Computed values

According to rev-vdW-DF2, NH3* → NH2* + H* on Ru(10-15) at a DMBD precoverage of 1.2 nm⁻² (1.69 nm² cell, dmbd: 2,3-dimethylbutadiene) (remark: this method missed its lab check on clean surfaces' barriers; the clean surface's cell may differ in width) has a ΔETS relative to the clean surface (gas-phase reference for both) of 0.04 eV.

According to rev-vdW-DF2, the reaction Ir(cod)(Cp)* → Ir(Cp)* + cod* on Ir(211) precovered with 7.7 O per nm² (1.82 nm² cell, cod: 1,5-cyclooctadiene) (remark: this method missed its lab check on clean surfaces' barriers; the clean surface was searched harder than the layer; it binds differently on the clean surface; the clean surface's value is doubtful) has a ΔETS relative to the clean surface (gas-phase reference for both) of -1.06 eV.